La2FeAlO6 (Fm-3m) | PBEsol+U | total magnetic moment per atom 0.5 μB per atom
BaScAg2Sb4 (P4mm) | LDA | formation enthalpy -0.5 eV atom⁻¹